DFT results

formula	functional	remark	surface reaction energy ΔE, each adsorbate in its own cell [eV]
reaction C₂H₂* + O* → CHC* + OH* on the Cu(111) surface	r2SCAN+rVV10//rev-vdW-DF2	not checked against measurements	0.02
elementary step cyclo[CH₂CH₂CH₂CHCH]_ads → cyclo[CH₂CH₂CHCHCH]_ads + H_ads at the Al-terminated Al₃Ta(110) surface	r2SCAN+rVV10//rev-vdW-DF2	not checked against measurements	0.17